{"formula": "delta-HfN", "observed": "Debye temperature = 421 K (calorimetric)", "xc": "SOGGA11", "polycrystalline transverse sound velocity [km/s]": 3.697, "Θ_D (elastic) [K]": 539.1}